r2SCAN+rVV10 gives the cubic AlP(111)A/hexagonal Si3N4(0001) interface a work of separation of 2.93 J m-2, a minimum atom–atom distance between film and substrate of 1.83 Å and an interface dipole of -1.44 eV.
DFT (r2SCAN) gives VIr3 on ZnO(0001) an areal energy density of the interface of 1.69 J m-2.
r2SCAN+rVV10 gives Fm-3m LaSb(100) on Pm-3m VTc(100) a work of separation of 2.52 J m-2, a minimum atom–atom distance between film and substrate of 2.65 Å and a work function of LaSb minus that of VTc of 0.01 eV.
a dielectric-dependent hybrid + spin-orbit coupling gives the SrZr0.5Ti0.5O3–KNbO3 heterointerface grown on SrZr0.5Ti0.5O3(001) a VBO (SrZr0.5Ti0.5O3 relative to KNbO3) of -0.368 eV, a computed band gap of SrZr0.5Ti0.5O3 of 4.598 eV and a computed band gap of KNbO3 of 2.871 eV.
HSE06 + spin-orbit coupling predicts that the ZnO–MgZnO (Mg content 25%) heterointerface grown on ZnO(0001) has a CBO (Mg0.25Zn0.75O relative to ZnO) of 0.335 eV, a computed band gap of ZnO of 2.472 eV and a computed band gap of Mg0.25Zn0.75O of 3.037 eV.
r2SCAN+rVV10 gives Fd-3m ZrMo2(110) on C2/m Al2O3(100) (remark: this method failed a lab check: work of separation) a work of separation of 1.08 J m-2.
hybrid DFT (HSE06) gives MoSi2(001)/Si(110) contact with As dopant atoms on interfacial Si sites (1.59 x 10^14 cm^-2) (remark: a nearly equal site gives another shift; the contact is strongly strained; an idealized interface; the same calculation in r2SCAN failed its lab check) an energy on the substitutional site in the interior of Si relative to the main interface site of 0.82 eV, an energy for Si-site substitution in the second atomic layer of Si with respect to the main interfacial site of 0.00 eV, a substitutional impurity energy in the first atomic plane of silicon, referenced to the principal interfacial site of 0.03 eV and an E(Si site, bulk MoSi2) − E(main interface site) of 0.93 eV.
r2SCAN+rVV10 gives the fluorite-type NiSi2(110)/hexagonal MoTe2(0001) interface a minimum atom–atom distance between film and substrate of 3.19 Å and an interface dipole of 0.19 eV.
DFT (r2SCAN) gives TiPt8 on a 3C-SiC(001) substrate an areal energy density of the interface of 0.70 J m-2.
r2SCAN with HSE06 band edges gives ZrRh3 on a GaN(10-10) substrate (remark: this method failed its lab check) an electron injection barrier of 1.21 eV and a hole injection barrier of 1.95 eV.
dielectric-dependent PBE0 predicts that the Hf0.6Ti0.4O2–Si interface (remark: a learned potential made the glass; this method failed its lab check) has a computed E_g (insulator) of 5.332 eV.
hybrid DFT (HSE06) gives PdSi(001)/Si(111) contact with B dopant atoms on interfacial Si sites (1.3 x 10^14 cm^-2) (remark: an idealized interface; the same calculation in r2SCAN failed its lab check) an energy on the substitutional site in the interior of Si relative to the main interface site of 0.65 eV, a ΔE (substituting for Si in Si atomic layer 3, relative to the main interface site) of 0.22 eV, an energy for Si-site substitution in the second atomic layer of Si with respect to the main interfacial site of 0.00 eV, a substitutional impurity energy in the first atomic plane of silicon, referenced to the principal interfacial site of -0.02 eV and an E(Si site, bulk PdSi) − E(main interface site) of 1.21 eV.
hybrid DFT (HSE06) gives substitutional La on the Ni site at the NiSi2(001)/Si(001) interface (1.69 x 10^14 cm^-2) (remark: another sort of site lies lower; the Fermi level reaches a band edge; a lone dopant may differ; an idealized interface; the same calculation in r2SCAN failed its lab check) a change in n-type Schottky barrier height (doped − undoped) of -0.36 eV.
r2SCAN+rVV10 with HSE06 band edges gives a β′-TaRu(110)/tetragonal AgGaSe2(110) stack (remark: this method failed a lab check: a barrier's change between two metals on one substrate) an electron injection barrier of -0.12 eV and a hole injection barrier of 1.51 eV.
r2SCAN+rVV10 with HSE06 band edges predicts that Al3Sc(111) on AlF3(01−12) (rhombohedral trifluoride structure) has an electron injection barrier of 2.33 eV.
r2SCAN+rVV10 with HSE06 band edges predicts that the Pt3Sn(111)/GeS monolayer junction (remark: the sheet didn't stay whole; this method failed a lab check: a barrier's change between two contacts, against spectra) has an electron injection barrier of 1.117 eV and a hole injection barrier of 1.282 eV.
DFT (r2SCAN) predicts that In in place of Si at the interface of TiSi(101) on Si(001) (1.69×10¹⁴ per cm²) (remark: an idealized interface; this method failed its lab check) has an interfacial segregation energy (Si bulk reference) of -1.04 eV, an interface segregation energy with respect to a bulk-like site in TiSi of -1.69 eV, an E(impurity in TiSi) − E(impurity in Si) of 0.65 eV and a change in n-type Schottky barrier height (doped − undoped) of 0.02 eV.
r2SCAN+rVV10 gives W(110) on RuSi(110) (caesium chloride structure) a work of separation of 4.66 J m-2, a min(W_sep, 2γ_metal) of 4.66 J m-2, a wetting angle of 79 deg and a vertical distance across the interface of 2.17 Å.
r2SCAN+rVV10 predicts that the rhombohedral TlSbTe2(0001)/SiO2(101) [P41212] interface has a minimum atom–atom distance between film and substrate of 2.33 Å and an interface dipole of -3.11 eV.
r2SCAN+rVV10 with HSE06 band edges predicts that an orthorhombic Ru4Si3(010)/paraelectric BaAl2O4(10-10) stack (remark: this method failed a lab check: a barrier's change between two metals on one substrate) has an electron injection barrier of 2.61 eV and a hole injection barrier of 3.02 eV.
r2SCAN+rVV10 with HSE06 band edges gives I222 Ag2BaSnS4(001) on F-43m HoAuSn(110) (remark: 4f levels left out) a VBO (Ag2BaSnS4 relative to HoAuSn) of -0.77 eV and a CBO (Ag2BaSnS4 relative to HoAuSn) of 0.51 eV.
dielectric-dependent PBE0 predicts that the Lu0.9Si0.1O1.55–GaN interface (remark: a learned potential made the glass) has a computed E_g (insulator) of 5.878 eV.
r2SCAN+rVV10 predicts that the δ-Ni2Si(001)/trigonal GaAsO4(01-12) interface has a minimum atom–atom distance between film and substrate of 1.72 Å and an interface dipole of -0.44 eV.
hybrid DFT (HSE06) predicts that oxygen in an interstitial site at the Si(111)/C49-TiSi2(131) interface (1.3 x 10^14 cm^-2) (remark: another sort of site lies lower; an idealized interface; the same calculation in r2SCAN failed its lab check) has an electron Schottky barrier height of 0.83 eV and a Φ_Bp of 0.32 eV.
r2SCAN+rVV10 predicts that the Cr(110)–BaO-terminated cubic perovskite-structured BaSnO3(001) interface (remark: the interface didn't stay intact) has a vertical distance across the interface of 2.26 Å.
r2SCAN+rVV10 with HSE06 band edges gives a WC-type MoP(10-11)/rhombohedral RbSmSe2(10-14) stack (remark: this method failed a lab check: a barrier's change between two metals on one substrate; 4f levels left out) an electron injection barrier of 0.93 eV and a hole injection barrier of 1.58 eV.
r2SCAN with HSE06 band edges gives NbAu2 on an AlN(000-1) substrate (remark: this method failed its lab check) an electron injection barrier of 2.57 eV and a hole injection barrier of 3.04 eV.
r2SCAN with HSE06 band edges predicts that Pt2Ge on an AlGaN2(10-10) substrate (remark: this method failed its lab check) has an electron injection barrier of 1.87 eV and a hole injection barrier of 2.32 eV.
r2SCAN+rVV10 gives a chalcopyrite CuInTe2(110)/cubic GaSb(110) junction a VBO (CuInTe2 relative to GaSb) of -0.15 eV.
DFT (r2SCAN) gives ScNi on an AlN(0001) substrate an areal energy density of the interface of 1.49 J m-2.
DFT (r2SCAN) predicts that C49-TiSi2 on a Si(110) substrate, with Hf segregated at the interface has an areal energy density of the interface of 0.70 J m-2.
r2SCAN+rVV10 predicts that the orthorhombic CoB(001)/hexagonal BeO(10-10) interface (remark: this method failed a lab check: work of separation) has a work of separation of 1.26 J m-2.